First-principles data

- CaCl16Dy3Na5 (P2): r2SCAN+rVV10 ΔHf -2.5 eV per atom
- TlPb2O2Br (P4/nmm): HSE06+D3 calculated bandgap 1.5 eV
- BiPbPt (P213): r2SCAN+rVV10 density ρ 13.27 g/cm3, energy above the lowest-energy combination of other phases 57 meV per atom, cohesive energy per atom 4.11 eV per atom, DOS at EF 0.65 per eV per atom
- PbCl2-type BaBrCl (Pnma): r2SCAN+rVV10 ΔHf -2.8 eV per atom
- B4Ir4Sc (P42/n): a learned potential, on a structure that the potential relaxed and DFT didn't volume after relaxation with a machine-learning interatomic potential instead of DFT 11.43 Å³/atom, E_f (MLIP energy and geometry, not DFT-relaxed) -0.449 eV per atom, MLIP energy above competing phases (MLIP-relaxed structure, no DFT relaxation) 68 meV per atom
- SSeTi (P21/m): rev-vdW-DF2 density ρ 4.33 g/cm3, energy above the lowest-energy combination of other phases 2 meV per atom, DOS at EF 0.22 per eV per atom
- CaPoO3 (Pnma): r2SCAN with spin-orbit coupling r2SCAN spin splitting at the valence band maximum 0.000 meV, r2SCAN Rashba coefficient αR at the valence band maximum 0.00 eV Å, spin splitting at the bottom of the conduction band with the r2SCAN meta-GGA 0.000 meV, Rashba coupling strength αR at the bottom of the conduction band in r2SCAN 0.00 eV Å, valence-band-edge valley splitting calculated with r²SCAN 0.000 meV
- Hf2Te4Tl (P-3m1): r2SCAN+rVV10 magnetic moment 0.0 Bohr magnetons per atom